Computed values

At the HSE06 level, an iridium dopant on a tungsten site (Ir_W) in 2H-WS₂ (remark: spin-orbit coupling matters here, and is left out; less sure for a partly filled d or f shell) shows a transition level above valence band (+1/0) of 0.30 eV, a transition level below conduction band (+1/0) of 1.29 eV, a transition level above valence band (0/-1) of 0.72 eV and a transition level below conduction band (0/-1) of 0.87 eV. According to r2SCAN+rVV10//rev-vdW-DF2, the reaction 1.321 TaSi2(s) + TaF5(g) → 0.4643 Ta5Si3(s) + 5/4 SiF4(g) (remark: this method missed its lab check, putting depositions too far uphill) has an electronic reaction energy of -1.69 eV, a reaction free energy with each gas at 1 bar (200 °C) of -1.68 eV, a reaction free energy with each gas at 1 bar (300 °C) of -1.68 eV and a reaction free energy with each gas at 1 bar (400 °C) of -1.68 eV. At the PBEsol level, Ta2 cluster on Ti(0001) (lowest flat-lying form) (remark: includes a change of the slab's own moment; the program warned about an electronic state; the slab's magnetism may be an artefact) shows a shortest Ta-Ta distance within the cluster of 2.52 Å, a shortest distance to a surface Ti atom of 2.58 Å, a net Hirshfeld spin moment on the cluster of 0.0 μB and an adhesion energy against the free cluster frozen in this shape (positive if bound) of 10.50 eV. According to r2SCAN-D4//ωB97X-D3(BJ), gaseous MnCp2 (name: bis(cyclopentadienyl)manganese) (remark: not checked against measurements) has an anion vertical detachment energy of 0.78 eV. According to harmonic transition-state theory on RPBE//rev-vdW-DF2, the reaction CH2OH* → CHOH* + H* on Rh(111) has a log10 of the forward rate constant in s⁻¹ (200 °C) of 8.9, a log10 of the forward rate constant in s⁻¹ (300 °C) of 9.6, a log10 of the forward rate constant in s⁻¹ (400 °C) of 10.1 and a log10 of the backward rate constant in s⁻¹ (300 °C, per site at unit coverages) of 6.2. According to RPBE ΔSCF on r2SCAN+rVV10 geometries, a Hf atom (bonded to 4 N, and to 3 Co of the surface) of intact adsorbed Hf(NMe2)4 on bare CoSi₂(111) slab whose topmost trilayer is Si–Co–Si (coverage 0.91 per nm²) (remark: not checked against measurements; less sure for a transition metal in a compound) has a core-level Hf 4f7/2 binding-energy shift (relative to Hf bonded to 4 N in gaseous Hf(NMe2)4, after adding the adsorbate-free surface's work function) of 0.74 eV. At the rev-vdW-DF2 level, the reaction CH2NH2* → CHNH2* + H* on Mo/Si-terminated tetragonal MoSi2(110) (remark: not checked against measurements) shows a reaction energy (each species adsorbed separately) of 0.19 eV. According to HSE06 on r2SCAN geometries, a Ga atom (bonded to 4 O; 3.87 Å from the defect) (the lower in coupling of 2 such) at interstitial H (charge -1; as H on metal; nearest metals Zn at 1.8 Å, In at 1.9 Å, Zn at 2.5 Å, In at 3.4 Å and Zn at 3.5 Å) in a-InGaZnO₄ obtained at a quenching rate of 3 K ps⁻¹ (remark: such values missed their lab check; a learned potential made the glass; usually not the lowest form at this charge; includes a lasting rearrangement of the glass; the sign means little, as η is near 1) has a quadrupole coupling C_Q of ⁷¹Ga of -18.1 MHz. At the HSE06 (relaxed in HSE06) + transition-state theory with r2SCAN prefactors level, V_O in a-In-Ga-O (In:Ga = 1:2) (mean over samples) (remark: a learned potential made the glass; not checked against measurements) shows a log10 of the defect's diffusivity in cm²/s (charge +2, at 100 °C) of -21.0, a log10 of the defect's diffusivity in cm²/s (charge +2, at 200 °C) of -16.7, a log10 of the defect's diffusivity in cm²/s (charge +2, at 300 °C) of -14.0 and a log10 of the defect's diffusivity in cm²/s (charge +2, at 400 °C) of -12.1. According to HSE06 on r2SCAN geometries, an O atom (bonded to 3 Ga; 2.76 Å from the defect) at interstitial H (charge -1; as a hydroxyl; nearest metals Ga at 2.4 Å, Ga at 2.6 Å, Ga at 2.7 Å, Ga at 2.8 Å and Ga at 2.9 Å) in Ga₂O₃ (amorphous) (remark: such values missed their lab check; a learned potential made the glass; metals trap two of the electrons, and in HSE06 such forms are almost never as stable as charge +1; includes a lasting rearrangement of the glass) has a quadrupole coupling C_Q of ¹⁷O of 5.35 MHz. According to r²SCAN, a Zn atom (bonded to 5 O; 3.58 Å from the defect) at interstitial H (charge -1; as H on metal; nearest metals Zn at 1.6 Å, Zn at 1.7 Å, Ga at 2.8 Å, Zn at 3.3 Å and Ga at 3.3 Å) in a-In–Ga–Zn–O with cation ratio In:Ga:Zn = 2:1:2 (remark: such values missed their lab check; a learned potential made the glass; usually not the lowest form at this charge) has a quadrupole coupling C_Q of ⁶⁷Zn of -22.4 MHz and a field-gradient asymmetry η of 0.56. At the rev-vdW-DF2//r2SCAN+rVV10 level, the reaction C5H13O2Si* + H2O → C5H14O2Si + OH* at a full inhibitor layer of trimethoxy(propyl)silane (bound by Si(nPr)(OMe)3 → SiC5H13O2* + CH2O* + ½ H2; 2.0 per nm²) on bare W(110) (1.48 nm² cell) (remark: r2SCAN+rVV10 missed its lab check on layers' densities and losses; the reference surface relaxed to a lower form) shows a reaction energy (from the separated reactants to the separated products) of 0.72 eV.